Relaxed structures from a DFT study of vanadium (V, which isn't a vacancy) on C's site in SiC (P63mc)

They can include metastable forms and reference structures, such as a clean host or a free molecule. Learned potentials proposed many of the starting structures, and made any amorphous part.

A periodic cell (C47Si48V, charge -1, net moment 2 μB), relaxed in HSE06 with forces of up to 0.27 eV/Å left:
96
Lattice="0 0 10.0772 9.2335 5.3309 0 0 10.6619 0" pbc="T T T"
Si 4.606 2.661 0.005
Si 3.066 5.318 0.013
Si 1.516 7.995 0.011
Si 4.603 7.984 0.01
Si 7.679 7.981 0.013
Si 6.138 10.662 0.013
Si 9.213 10.655 0.01
V 0.925 11.186 1.528
C 1.524 2.676 1.909
C 3.112 5.289 1.894
C 6.219 5.356 1.869
C 1.583 7.857 1.897
C 4.606 7.994 1.895
C 7.597 8.106 1.898
C 3.088 10.643 1.91
C 6.137 10.71 1.894
C 9.231 10.653 1.895
C 4.62 13.328 1.886
C 7.745 13.376 1.87
Si 8.013 4.628 2.37
Si 1.544 4.425 2.524
Si 4.675 4.437 2.505
Si 3.111 7.044 2.523
Si 6.143 7.117 2.514
Si 4.608 9.782 2.527
Si 7.658 9.835 2.525
Si 9.231 12.424 2.51
Si 6.183 12.491 2.503
Si 3.08 1.778 2.558
Si 9.077 7.339 2.692
Si 1.659 9.523 2.689
C 4.633 4.436 4.4
C 1.551 4.452 4.421
C 7.746 4.472 4.355
C 0.011 7.107 4.411
C 3.096 7.089 4.419
C 6.158 7.117 4.415
C 4.632 9.778 4.424
C 7.691 9.799 4.421
C 3.074 12.433 4.441
C 6.162 12.456 4.397
C 9.213 7.177 4.534
C 1.59 9.718 4.53
Si 0.006 5.338 5.042
Si 3.098 5.32 5.041
Si 6.189 5.321 4.987
Si 4.622 7.996 5.042
Si 0.02 10.671 5.021
Si 6.158 10.685 5.039
Si 4.626 13.329 5.037
Si 7.705 13.361 4.988
Si 1.542 2.687 5.073
Si 1.562 7.951 5.081
Si 7.667 8.039 5.08
Si 3.099 10.65 5.076
C 4.609 2.661 6.928
C 3.076 5.314 6.933
C 6.141 5.319 6.879
C 9.22 5.323 6.915
C 1.546 7.955 6.942
C 4.609 7.993 6.932
C 7.662 8.02 6.942
C 6.139 10.667 6.931
C 9.227 10.655 6.933
C 7.676 13.319 6.88
C 1.533 2.663 6.952
C 3.075 10.657 6.955
Si 6.153 3.552 7.541
Si 4.614 6.208 7.55
Si 7.655 6.227 7.5
Si 7.683 11.55 7.548
Si 9.222 14.176 7.496
Si 1.521 0.877 7.569
Si 3.074 3.542 7.574
Si 1.536 6.195 7.579
Si 3.068 8.873 7.568
Si 6.133 8.894 7.58
Si 9.219 8.88 7.567
Si 4.606 11.553 7.576
C 9.2 14.123 9.349
C 6.145 3.55 9.442
C 4.591 6.21 9.445
C 7.601 6.24 9.352
C 1.518 11.537 9.436
C 7.674 11.535 9.444
C 3.064 3.542 9.465
C 1.526 6.201 9.469
C 3.063 8.864 9.458
C 6.134 8.888 9.468
C 9.208 8.881 9.457
C 4.598 11.548 9.467
Si 9.072 5.239 9.844
Si 1.506 2.667 10.073
Si 6.131 5.335 10.071
Si 3.063 10.631 10.075
Si 7.682 13.306 10.072

A periodic cell (C47Si48V, charge -1), relaxed in DD-RSH-CAM with forces of up to 0.21 eV/Å left:
96
Lattice="0 0 10.0772 9.2335 5.3309 0 0 10.6619 0" pbc="T T T"
Si 4.608 2.661 0.007
Si 3.067 5.318 0.013
Si 1.519 7.995 0.013
Si 4.604 7.983 0.01
Si 7.681 7.981 0.012
Si 6.139 10.66 0.014
Si 9.216 10.656 0.009
V 0.904 11.18 1.502
C 1.522 2.669 1.908
C 4.62 2.667 1.888
C 3.107 5.291 1.895
C 6.218 5.354 1.869
C 1.581 7.871 1.901
C 4.603 7.996 1.895
C 7.608 8.095 1.901
C 3.078 10.646 1.907
C 6.136 10.708 1.896
C 9.228 10.65 1.895
C 7.746 13.371 1.869
Si 8.016 15.289 2.358
Si 1.541 4.424 2.523
Si 4.673 4.439 2.504
Si 3.106 7.047 2.524
Si 0.001 7.092 2.512
Si 6.143 7.116 2.512
Si 4.604 9.784 2.524
Si 7.657 9.828 2.525
Si 6.183 12.49 2.504
Si 3.077 1.776 2.559
Si 9.086 7.313 2.706
Si 1.646 9.539 2.714
C 7.747 15.134 4.346
C 3.07 1.772 4.443
C 4.634 4.437 4.399
C 1.552 4.453 4.421
C 0.011 7.107 4.413
C 3.098 7.09 4.42
C 6.161 7.117 4.413
C 4.633 9.779 4.422
C 7.69 9.799 4.42
C 6.16 12.456 4.399
C 9.215 7.181 4.546
C 1.594 9.72 4.551
Si 0.018 0.01 5.02
Si 4.624 2.669 5.036
Si 0.005 5.337 5.04
Si 3.099 5.321 5.039
Si 6.191 5.321 4.985
Si 4.625 7.997 5.04
Si 6.158 10.685 5.039
Si 7.705 13.362 4.986
Si 1.542 2.691 5.081
Si 1.564 7.949 5.083
Si 7.668 8.04 5.082
Si 3.103 10.651 5.082
C 4.61 2.661 6.927
C 3.076 5.315 6.931
C 6.139 5.318 6.877
C 9.22 5.322 6.916
C 1.546 7.954 6.943
C 4.609 7.993 6.931
C 7.662 8.023 6.942
C 6.141 10.667 6.931
C 9.227 10.656 6.931
C 7.675 13.318 6.878
C 1.535 2.664 6.959
C 3.076 10.658 6.96
Si 6.154 3.552 7.54
Si 4.613 6.209 7.549
Si 7.652 6.23 7.491
Si 7.684 11.55 7.55
Si 9.221 14.173 7.492
Si 1.523 0.878 7.572
Si 3.077 3.544 7.575
Si 1.536 6.195 7.58
Si 3.069 8.872 7.568
Si 6.134 8.894 7.581
Si 9.218 8.882 7.568
Si 4.608 11.554 7.576
C 7.592 6.245 9.342
C 9.204 14.117 9.344
C 1.519 0.876 9.437
C 6.146 3.549 9.443
C 4.59 6.21 9.445
C 7.675 11.533 9.446
C 3.068 3.542 9.466
C 1.529 6.201 9.47
C 3.065 8.867 9.46
C 6.136 8.886 9.47
C 9.211 8.881 9.459
C 4.603 11.549 9.466
Si 9.057 5.234 9.813
Si 1.51 2.669 10.074
Si 6.13 5.334 10.07
Si 3.069 10.634 10.074
Si 7.684 13.305 10.07

A periodic cell (C47Si48V, charge +1, net moment 2 μB), relaxed in DD-RSH-CAM with forces of up to 0.15 eV/Å left:
96
Lattice="0 0 10.0772 9.2335 5.3309 0 0 10.6619 0" pbc="T T T"
Si 1.566 2.661 0.003
Si 0.026 5.326 0.007
Si 3.101 5.321 0.008
Si 4.627 7.988 0.004
Si 6.17 10.648 0.01
Si 4.636 13.307 0.007
Si 7.711 13.301 0.002
V 8.237 5.951 1.427
C 1.61 2.737 1.898
C 0.015 5.316 1.894
C 6.186 5.328 1.902
C 3.109 5.372 1.891
C 1.492 8.03 1.867
C 4.61 8 1.888
C 7.715 7.991 1.911
C 6.129 10.615 1.894
C 3.022 10.681 1.872
C 7.665 13.225 1.895
C 4.635 13.326 1.894
Si 1.347 9.879 2.424
Si 3.096 1.788 2.524
Si 4.635 4.443 2.534
Si 1.581 4.489 2.528
Si 3.058 7.149 2.517
Si 4.57 9.767 2.519
Si 7.697 9.771 2.54
Si 6.133 12.379 2.528
Si 9.23 12.413 2.52
Si 6.126 7.123 2.573
Si 0.153 1.989 2.75
Si 7.625 14.885 2.695
C 3.082 1.784 4.418
C 4.618 4.443 4.422
C 1.553 4.456 4.421
C 3.08 7.119 4.404
C 6.167 7.104 4.446
C 1.496 9.798 4.363
C 4.605 9.766 4.407
C 7.692 9.774 4.429
C 6.149 12.42 4.419
C 9.23 12.431 4.413
C 7.666 15.057 4.522
C 0.029 1.834 4.561
Si 0.008 5.33 5.045
Si 3.087 5.345 5.042
Si 9.228 5.333 5.048
Si 1.536 8.009 4.998
Si 4.613 7.999 5.046
Si 3.063 10.659 5.004
Si 6.145 10.65 5.044
Si 4.623 13.323 5.045
Si 1.585 2.704 5.096
Si 6.144 5.321 5.076
Si 7.692 8.018 5.09
Si 7.685 13.276 5.078
C 0.014 5.32 6.932
C 3.1 5.327 6.93
C 1.566 7.981 6.884
C 4.628 7.989 6.932
C 0.023 10.643 6.933
C 3.097 10.647 6.893
C 6.165 10.644 6.931
C 4.633 13.319 6.933
C 7.696 13.285 6.938
C 1.576 2.683 6.954
C 6.166 5.322 6.956
C 7.705 7.99 6.967
Si 1.56 6.21 7.548
Si 0.021 8.827 7.49
Si 3.087 8.878 7.543
Si 1.588 11.556 7.505
Si 0.025 3.552 7.566
Si 3.111 3.557 7.578
Si 4.629 6.217 7.565
Si 7.716 6.202 7.552
Si 6.16 8.876 7.568
Si 4.632 11.538 7.551
Si 7.706 11.521 7.574
Si 6.172 14.195 7.561
C 1.571 6.193 9.447
C 7.743 6.193 9.448
C 0.036 8.76 9.353
C 3.093 8.874 9.446
C 4.648 11.536 9.45
C 1.632 11.565 9.377
C 3.11 3.547 9.47
C 0.033 3.551 9.458
C 4.638 6.216 9.459
C 6.164 8.871 9.462
C 7.711 11.523 9.467
C 6.178 14.191 9.456
Si 0.187 10.516 9.781
Si 7.719 8.038 10.048
Si 6.141 5.288 10.054
Si 1.566 7.956 10.062
Si 3.116 10.655 10.068
